Computed values

Sc2NiAg intermetallic (P4/mmm), (110) facet, slab thickness = 4.5 Å; LDA; density of states within about 0.2 eV of the Fermi level 0.977 states/eV per atom
La9Ga4 intermetallic (I4/m), (101) facet, slab thickness = 14.0 Å; PBEsol; density of states within about 0.2 eV of the Fermi level 1.227 states/eV per atom
strontium ruthenium rhodium silicide SrRuRhSi2 (I-4m2), (100) facet, slab thickness = 6.2 Å; MGGAC; density of states within about 0.2 eV of the Fermi level 0.535 states/eV per atom
TiV2Ir (Ama2); HSE06; density of states within about 0.2 eV of the Fermi level 0.555 states/eV per atom
RhPd5 intermetallic (P4/mmm), (101) facet, slab thickness = 10.6 Å; r²SCAN+SOC (remark: doubtful); density of states within about 0.2 eV of the Fermi level 1.935 states/eV per atom
MgZn6Ga2 intermetallic (Immm), (010) facet, slab thickness = 14.9 Å; HSE06; density of states within about 0.2 eV of the Fermi level 0.254 states/eV per atom
SrRhGa intermetallic (P4/nmm), (101) facet, slab thickness = 11.2 Å; LDA; density of states within about 0.2 eV of the Fermi level 0.798 states/eV per atom
La3Ti2N6 (I4/mmm), (101) surface, 11.6 Å film; OFR2; density of states within about 0.2 eV of the Fermi level 0.374 states/eV per atom
RhPtGe (F-43m), (110) surface, 6.1 Å film; r²SCAN+SOC; density of states within about 0.2 eV of the Fermi level 0.780 states/eV per atom
yttrium hafnium phosphide YHfP2 (R-3m), (11-20) facet, slab thickness = 5.7 Å; r²SCAN+SOC; density of states within about 0.2 eV of the Fermi level 0.360 states/eV per atom
CaNiAl intermetallic (Pbcm), (010) facet, slab thickness = 3.7 Å; LDA; density of states within about 0.2 eV of the Fermi level 0.683 states/eV per atom
TiTa intermetallic (Cmmm), (100) facet, slab thickness = 9.3 Å; optPBE-vdW (remark: doubtful: the cells may differ in a second way, such as a distortion that only some of them made, so their differences needn't come from the stated change); density of states within about 0.2 eV of the Fermi level 1.636 states/eV per atom